Computed values

Calculations on the (100) surface of Ag8Sb (I4/mmm) (8.7 Å film) with WC (remark: doubtful: it includes the strain energy of another functional's geometry) yield a specific surface energy of 1.20 J/m2.

With r2SCAN, we obtain for a neutral vacant Pt site (Va_{Pt}) in FeIr6Pt (P4/mmm) (32-atom cell) (remark: doubtful) a M_tot per cell of 13.9 Bohr magnetons.